Neutral V_{Se} (site 1 of 2) in ordered WSe0.5Te1.5 (space group #6) (24-atom supercell) was studied in r²SCAN+D3(BJ), where its mean outward displacement of first-shell atoms from the defect site equals -0.049 Å and its greatest distance moved by any host atom equals 0.144 Å.

The (001) surface plane of palladium monosilicide (space group #129) (15.1 Å thick film) was studied in LDA, where its work function Φ equals 4.5 eV.

Within WC, Pd3AgCu2Sn2 (space group Pm) is found to have a near-Fermi-level density of states (DOS, window half-width ≈ 0.4 eV) of 0.374 states/eV per atom.

Within RPBE, neutral C_{i} in ordered Sn0.5Si0.5C (space group #156) (36-atom supercell) is found to have a total spin moment m_s of the cell of 2 Bohr magnetons and a maximum local spin moment of 0.702 Bohr magnetons.

Within PBE, ordered LiTa0.5Nb0.5O3 (space group #146) is found to have an enthalpy of mixing ΔH_mix from the R3c end members LiNbO3 and LiTaO3 of 3.136 meV atom⁻¹.

Within LDA, CoNiAs2 (space group #51) is found to have a near-Fermi-level density of states (DOS, window half-width ≈ 0.4 eV) of 0.618 states/eV per atom.

CsKH6SnO6 (space group #146) was studied in PBE, where its transverse sound velocity v_t of the polycrystalline aggregate equals 1.351 km s⁻¹ and its Debye temperature Θ_D from the average sound velocity equals 196.8 K.

Cu_{Mg} (site 2 of 2) in Mg4ZrN4 (space group #215) (sublattice concentration 1/16) was studied in PBE, where its lattice parameter along the a axis equals 4.934 Å, its average bond length at the dopant site (4 nearest neighbors) equals 2.163 Å and its atomic volume change ΔΩ/Ω_0 equals -0.469 %.

Within PBEsol, the (10-10) surface plane of L1₁-ordered PtCu (5.4 Å thick film) is found to have a mean nearest-neighbor separation of 2.558 Å, a slab thickness between the outermost nuclei of 4.529 Å and a closest atom–atom distance of 2.507 Å.

Within PBEsol, As_{Ge} (site 2 of 2) in Hf6Ni16Ge7 (space group #225) (sublattice concentration 1/7) is found to have a substitution energy E_sub of 0.0 eV.

A neutral Sb vacancy (next to 1 Al and 3 In) in InAlSb2 (space group R3m) (28-atom cell) was studied in PBE (remark: doubtful), where its total spin moment m_s of the cell equals 0.167 Bohr magnetons and its maximum local spin moment equals 0.012 Bohr magnetons.

Within r²SCAN, the (11-20) surface plane of ordered Sn0.5Ge0.5S0.5Se0.5 (space group #160) (4.0 Å thick film) is found to have an electron affinity (EA) of 3.7 eV.

Within PET-OMat-S (machine-learned potential), the (11-20) surface of Sc2InAlN4 (space group R-3m) (7.9 Å film) is found to have a specific surface energy of 2.1 J/m².

Within PBEsol, the (010) surface plane of HfNiGeSi (space group #11) (5.5 Å thick film) is found to have a work function Φ of 4.5 eV.

Within PBE+D3(BJ), an ultrathin sheet of Y2GeI2 (space group #166) (thickness of 3 layers) is found to have a mean nearest-neighbor separation of 2.979 Å, a distance between the outermost atomic planes of 28.06 Å and an average layer spacing d_avg of 10.47 Å.

Within HSE06, C_{N} (next to 2 B) in a sheet of AlBN2 (sublattice concentration 1/16) (remark: doubtful) is found to have a computed width of the largest electronic gap close to E_F of 2.600 eV and a total spin moment m_s of the cell of 1 Bohr magnetons.